Computed values

compound	symmetry	functional	frequency of the lowest Γ-point optical mode (negative values denote imaginary frequencies) [cm^-1]
HgLiI3	C2/m	r2SCAN+D3(BJ)	16.20